First-principles data

* MoCu3 (P63/mmc): optB88-vdW electronic density of states near the Fermi level (within about 0.2 eV) 0.805 states/eV per atom
* HfS3 (hafnium trisulfide) (#63), +2% biaxial strain in the (010) plane: PET-MAD-S 1.6+D3(BJ) (machine-learned potential) strain energy 6.745 meV/atom, average in-plane stress (σ_xx + σ_yy)/2 (tensile > 0) 2.540 GPa